diamond-cubic germanium (No. 227), phosphorus on a lattice site neighboring hydrogen in an interstitial position (P_Ge–H_i), in its lowest form at each charge
functional: HSE06
change in formation energy at a hydrostatic volume change of -1.5% (charge 0): 12 meV
change in formation energy at a hydrostatic volume change of +1.5% (charge 0): -14 meV
change in formation energy at -2% biaxial strain in the (001) plane in the most favourable orientation (charge 0): 11 meV
change in formation energy at +2% biaxial strain in the (001) plane in the most favourable orientation (charge 0): -33 meV
change in formation energy at -1% strain under uniaxial stress along [110] in the most favourable orientation (charge 0): -13 meV
change in formation energy at +1% strain under uniaxial stress along [110] in the most favourable orientation (charge 0): -26 meV